scandium niobium oxide (ScNbO$_4$) (space group #30), O$_{i}$ | r²SCAN with HSE06 band edges | no. of unpaired e⁻ (charge +3): 1 | no. of unpaired e⁻ (charge +2): 0.00 | no. of unpaired e⁻ (charge 0): 0.00 | no. of unpaired e⁻ (charge -2): 0.00
cobalt tantalum selenide (CoTa$_2$Se$_6$) (space group #2) | r²SCAN+rVV10 | net magnetization: 0.09 Bohr magnetons per atom
strontium rhodium tantalum oxide (Sr$_4$RhTaO$_8$) (space group #65), (021) surface, top layer half a layer of Rh, then O | r2SCAN | E$_{vac}$ − E$_F$: 3.86 eV
titanium cobalt boride (Ti$_3$Co$_5$B$_2$) (space group #127), (310) surface, top layer half a layer of Co, then 2 Co, 2 Co, CoB, Ti, Ti, Ti$_2$Co$_2$B$_2$, Ti, Ti, CoB, 2 Co, 2 Co, 2 Co and CoB | r2SCAN | E$_{vac}$ − E$_F$: 4.38 eV
sodium rhodium zirconium oxide (NaRhZrO$_4$) (space group #74), V$_{Zr}$, in the growth regime where the defect forms most readily | r²SCAN with HSE06 band edges | defect formation energy at mid-gap: 1.14 eV
Y(BH4)3 (space group Fm-3c), interstitial H | r²SCAN with HSE06 band edges (remark: further charges may be stable) | (-1/+1) CTL above the VBM: 4.57 eV | (-1/+1) CTL below the CBM: 1.32 eV
Y$_2$Hf$_2$O$_5$Se$_2$ (space group #139), electron self-trapping | r2SCAN (remark: no self-trapped carrier was found) | E$_{ST}$: 0.00 eV
MnPd7P2 (space group I4/mmm), (101) surface, ending in half a plane of Pd over Mn | r2SCAN | E$_{vac}$ − E$_F$: 4.28 eV